Simulation summary

## AuAgCl<sub>6</sub> (R-3), biaxial ε<sub>∥</sub> = -1.5%, (0001) plane
HSE06 hybrid DFT results
calculated band gap: 1.55 eV

## RhZn (Pm-3m)
r2SCAN meta-GGA results
remark: without LO-TO splitting
highest-frequency Γ mode without LO–TO splitting: 228 cm-1

## ZrTa2C2 (Immm)
DFT (PBEsol) results
density of states within about 0.2 eV of the Fermi energy: 0.317 states/eV per atom
free-carrier plasma energy averaged over all directions: 4.357 eV
direction-averaged ρλ: 15.55 10⁻¹⁶ Ω m²

## BaBiAsO<sub>6</sub> (P312), same cell size and shape as SrBiAsO<sub>6</sub>
DFT (PBEsol) results
static relative permittivity: 12.4

## 2H-CuAlO<sub>2</sub>, -3% axial strain in the [1-100] direction
DFT (PBEsol) results
lowest q = 0 optical phonon frequency ν<sub>opt</sub> (minus sign if imaginary): 74.93 cm-1
orientation-averaged phonon thermal conductivity at 300 K: 67.85 W/mK
lattice contribution to the thermal conductivity normal to the c axis at 300 K: 60.88 W/mK
κ<sub>ph</sub> ∥ c at 300 K: 81.81 W/mK
mean phonon thermal conductivity κ<sub>ph</sub> at 300 K, excluding phonon-isotope scattering: 68.88 W/mK
lab value: unstrained CuAlO2 (delafossite, R-3m): thermal conductivity 3.5 W/(m K) (298 K)

## Ti<sub>3</sub>ZrRu<sub>4</sub> (Pmmm), same cell size and shape as Ti<sub>3</sub>NbRu<sub>4</sub>
DFT (PBEsol) results
density of states within about 0.2 eV of the Fermi energy: 0.278 states/eV per atom

## MoSnS4 (I-4), on the lattice of HfSnS4
HSE06 hybrid DFT results
calculated band gap: 0.30 eV

## 1T-TiS<sub>2</sub> (P-3m1), [11-20], [1-100] shear strain component = +3.38%
r²SCAN+D3(BJ) results
remark: without LO-TO splitting
highest-frequency Γ mode without LO–TO splitting: 380 cm-1

## BaLaNO (R3m)
AM05 results
atomic volume: 19.6 A^3/atom

## Na<sub>2</sub>TaNb<sub>5</sub>O<sub>16</sub> (P1)
DFT (PBEsol) results
remark: doubtful: the cell isn't fully relaxed; without LO-TO splitting
highest-frequency Γ mode without LO–TO splitting: 885 cm-1

## Sc<sub>2</sub>GeTe (R-3m)
r2SCAN meta-GGA results
E<sub>f</sub>: -1.20 eV per atom

## V<sub>2</sub>AgGa (P4/mmm)
WC results
density of states within about 0.2 eV of the Fermi energy: 0.970 states/eV per atom
mean Fermi velocity ⟨v<sub>F</sub>⟩: 3.041 10⁵ m/s

## BaO (P6<sub>3</sub>/mmc), 2 GPa
r2SCAN meta-GGA results
atomic volume: 24.1 A^3/atom

## Sr<sub>3</sub>MoO<sub>6</sub> (C2/m)
DFT (PBEsol) results
atomic volume: 14.6 A^3/atom

## MoPtNi<sub>2</sub> (I-4m2)
EAM (force field) results
single-crystal elastic constant C11: 117.8 GPa
single-crystal elastic constant C12: 191.1 GPa
single-crystal elastic constant C13: 153.5 GPa
single-crystal elastic constant C33: 235.5 GPa
single-crystal elastic constant C44: 75.19 GPa

## ZnSe
r2SCAN meta-GGA results
orientation-averaged phonon thermal conductivity at 300 K: 18.95 W/mK
mean phonon thermal conductivity κ<sub>ph</sub> at 300 K, excluding phonon-isotope scattering: 20.11 W/mK
lab value: thermal conductivity 0.19 W/(cm K), or 19 W/(m K) (300 K, lattice part)

## Ca<sub>2</sub>LaTaO<sub>6</sub> (R-3), 5 GPa
DFT (PBEsol) results
static relative permittivity: 29.0
lab value: Ca2LaTaO6 (P21/c) at ambient pressure: static permittivity 23 (ceramic, at microwave frequency)

## TiTaRe<sub>2</sub>Mo<sub>4</sub> (R-3m)
r2SCAN meta-GGA results
E<sub>f</sub>: -0.20 eV per atom

## Si<sub>3</sub>Ge<sub>2</sub>Sn (I-4m2), -3.6% axial strain in the [001] direction
r²SCAN+rVV10 results
strain energy: 9.518 meV atom⁻¹
axial stress under uniaxial loading (tensile positive): -3.478 GPa

## In<sub>2</sub>AlP<sub>3</sub> (P-3m1), biaxial ε<sub>∥</sub> = -1%, (0001) plane
DFT (PBEsol) results
ρ(300 K): 39.4 uOhm cm

## CaCuC<sub>2</sub> (Amm2)
rev-vdW-DF2 results
remark: doubtful: it includes the strain energy of another functional's geometry
E<sub>f</sub>: 0.01 eV per atom

## Ba<sub>3</sub>Lu<sub>2</sub>O<sub>6</sub> (I4/mmm)
r2SCAN meta-GGA results
atomic volume: 18.0 A^3/atom

## K<sub>3</sub>AuO (Pm-3m)
r2SCAN meta-GGA results
E<sub>f</sub>: -0.84 eV per atom

## NbSi (Pm-3m)
DFT (PBEsol) results
density of states within about 0.2 eV of the Fermi energy: 0.782 states/eV per atom
mean Fermi velocity ⟨v<sub>F</sub>⟩: 4.803 10⁵ m/s
free-carrier plasma energy averaged over all directions: 6.220 eV
direction-averaged ρλ: 7.422 10⁻¹⁶ Ω m²
energy per atom referenced to the Cmcm structure: 376.8 meV atom⁻¹

## MgBeGe<sub>2</sub>As<sub>4</sub> (I-4)
rVV10 results
electron band mass: 0.19 mₑ

## ZnRuGa (Cmcm)
HSEsol results
calculated band gap: 0.00 eV

## KBTiO<sub>4</sub> (I-4)
DFT (PBEsol) results
lowest q = 0 optical phonon frequency ν<sub>opt</sub> (minus sign if imaginary): 30.53 cm-1
average high-frequency dielectric constant: 3.202
mean long-wavelength refractive index: 1.790
birefringence Δn (n<sub>e</sub> − n<sub>o</sub>): -0.006

## TaPt2SSe5 (P3m1), at 3 GPa
HSE06+D3(BJ) results
calculated band gap: 0.00 eV

## MoAl (Pmma)
DFT (PBEsol) results
density of states within about 0.2 eV of the Fermi energy: 0.578 states/eV per atom
mean Fermi velocity ⟨v<sub>F</sub>⟩: 5.045 10⁵ m/s

## CsKAuP (P2<sub>1</sub>/m), 1 GPa
B3LYP results
calculated lowest direct band-gap energy E<sub>dir</sub>: 1.817 eV

## Fe<sub>3</sub>GaAl<sub>2</sub> (P4/mmm)
DFT (PBEsol) results
E<sub>f</sub>: -0.28 eV per atom

## Ti<sub>4</sub>GeC<sub>2</sub>Sb (P-6m2)
r2SCAN meta-GGA results
atomic volume: 14.1 A^3/atom